{"compound": "RuTh (2 1 1)", "space_group": "Pm-3m", "method": "PBE", "work function φ [eV]": 3.0}
{"compound": "La₃Li (2 2 1)", "space_group": "Pm-3m", "method": "PBE", "work function φ [eV]": 2.9}
{"compound": "Au6In3Pb", "space_group": "P-3m1", "system": "(0001) surface", "method": "r²SCAN+rVV10", "work function φ [eV]": 3.8}
{"compound": "Au₂SrTh₃ (1 0 3)", "space_group": "P4/mmm", "method": "r2SCAN", "work function φ [eV]": 3.1}
{"compound": "CaScGe2", "space_group": "P21/m", "system": "(100) surface", "method": "r2SCAN", "work function φ [eV]": 2.4}
{"compound": "L21 InPd₂Zr (2 1 1)", "method": "r2SCAN", "work function φ [eV]": 3.9}
{"compound": "GeIrPt (2 0 1)", "space_group": "Pnma", "method": "r2SCAN", "work function φ [eV]": 5.1}
{"compound": "NiPtSi (1 0 1)", "space_group": "Pnma", "system": "no spin", "method": "r2SCAN", "work function φ [eV]": 5.1}
{"compound": "LaRh (3 3 1)", "space_group": "Fm-3m", "method": "PBE", "work function φ [eV]": 2.7}
{"compound": "LaRu", "space_group": "Pm-3m", "system": "(210) surface", "method": "PBE", "work function φ [eV]": 2.5}
{"compound": "IrOsYb₂ (1 1 0)", "space_group": "Fm-3m", "method": "r²SCAN+rVV10", "work function φ [eV]": 3.8}
{"compound": "zeta-Fe2N-type CW₂ (1 1 1)", "method": "r2SCAN", "work function φ [eV]": 4.2, "measured": "CW2 (phase not stated): work function = 3.85 eV (polycrystal, carburised W wire, phase presumed CW2, Richardson constant A = 0.35 A/cm2/K2, thermionic emission)"}